DFT results

According to TPSS, AlIn5As6 (Immm) (in the In5AlSb6 lattice) has a density of states within about 0.4 eV of the Fermi energy of 0.464 states/eV per atom.

According to GGA-PBEsol, Pt3Co2Si10 (I4/mmm) (+2.4% (001) biaxial strain, out-of-plane dimension fixed) has a density of states within about 0.4 eV of the Fermi energy of 0.203 states/eV per atom, a strain-induced change in total energy of 17.19 meV per atom and a mean in-plane stress (negative in compression) of 7.490 GPa.

At the PBE+D3(BJ) level, ScB7P8 (Imm2) shows a density of states within about 0.4 eV of the Fermi energy of 0.219 states/eV per atom.

At the GGA-PBE level, palladium diarsenide (Pa-3) shows a density of states within about 0.4 eV of the Fermi energy of 0.271 states/eV per atom, a polycrystalline shear modulus in the Voigt-Reuss-Hill approximation of 50.91 GPa, a Young's modulus (Voigt–Reuss–Hill average) of 132.5 GPa, an elastic constant C11 of 217.8 GPa, an elastic constant C12 of 57.77 GPa and an elastic constant C44 of 37.31 GPa.

At the GGA-PBEsol level, Zn2Y (P63/mmc) shows a density of states within about 0.4 eV of the Fermi energy of 0.695 states/eV per atom.

At the GGA-PBE level, CdZnPBr (Cm) shows a density of states within about 0.4 eV of the Fermi energy of 0.070 states/eV per atom.

At the GGA-PBEsol level, Bi3Pt2As (P21) shows a density of states within about 0.4 eV of the Fermi energy of 0.335 states/eV per atom.

According to DFT-LDA, CSnO4 (R-3m) (at 8 GPa) (remark: doubtful) has a density of states within about 0.4 eV of the Fermi energy of 0.321 states/eV per atom.